gaseous Co(CO)(NO)(OH2)⁺, doublet, cation of: aqua(carbonyl)(nitrosyl)cobalt by ωB97X-D3(BJ) -> Hirshfeld spin population on the nitrosyl ligand -0.87, Hirshfeld spin population on the aqua ligand 0.02